4H-SiC (P63mc), B on C's site next to F on C's site, 4H polytype, charge 0, on the C site with 4 Si at 1.89 Å, atom: B with 4 Si at 1.92 to 1.97 Å, part of the defect by r²SCAN → ground-state partial charge on boron from Bader analysis -2.42 e
N sitting interstitially at the (101) twin boundary in TiSi2 (C54 structure), most stable interstitial site, one solute atom per 0.80 nm², with a the shortest axis and c the longest by r²SCAN (remark: not checked against measurements) → segregation energy relative to an interstitial site in bulk TiSi2 (negative = favourable) -0.46 eV
the gas-phase abstraction GeCl4 + SiCl3 → GeCl3 + SiCl4 by transition-state theory with Eckart tunneling on PBE0-D3(BJ)//ωB97X-D3(BJ) → log10(k_∞/cm³ molecule⁻¹ s⁻¹) at 100 °C -15.6, log10(k_∞/cm³ molecule⁻¹ s⁻¹) at 200 °C -15.3, log10(k_∞/cm³ molecule⁻¹ s⁻¹) at 300 °C -15.1, log10(k_∞/cm³ molecule⁻¹ s⁻¹) at 400 °C -15.0
hydroxylated monoclinic ZrO2 (-111) surface with a bridging OH density of 4.5 nm⁻², H2 adsorbed on a full inhibitor layer of butanal (bound by butanal + H* → C4H9O*; 3.0 per nm²), cell footprint 1.33 nm² by optB88-vdW//r2SCAN+rVV10 (remark: r2SCAN+rVV10 missed its lab check on layers' densities and losses; the reference surface relaxed to a lower form) → adsorption energy for molecular (undissociated) adsorption, negative if favorable -0.14 eV
gas-phase dissociative ionization e⁻ + Ti(iPr)Cl3 → Ti(iPr)Cl2⁺ + Cl + 2 e⁻ by PBE0-D3(BJ)//ωB97X-D3(BJ) (remark: not checked against measurements) → thermodynamic threshold energy at 0 K 11.63 eV
rutile TiO2, (100) film clamped to the lattice of RuO2, space group Pnn2, the ideal rutile cell's axes by r2SCAN+rVV10 (remark: not checked against measurements; the cell is polar, so this may be a frozen ferroelectric's response; undoped rutile TiO2 comes out much too soft) → ionic contribution to the polarization based on formal charges 32.4 μC cm⁻²
SiI3CH2CHCH2 on Ni-terminated delta-Ni2Si(100) (axes b < a < c) by optB88-vdW//rev-vdW-DF2 (remark: the same calculation in rev-vdW-DF2 missed its lab check on binding energies; some starts fell apart, so it may be short-lived) → ΔG_ads (harmonic approximation, 200 °C, 10 Pa) -0.87 eV, ΔG_ads (harmonic approximation, 300 °C, 10 Pa) -0.55 eV, ΔG_ads (harmonic approximation, 400 °C, 10 Pa) -0.23 eV
gas-phase dissociative ionization e⁻ + AlMe(OAc) → Al(OAc)⁺ + CH3 + 2 e⁻ by r2SCAN-D4//ωB97X-D3(BJ) (remark: not checked against measurements) → thermodynamic threshold energy at 0 K 9.64 eV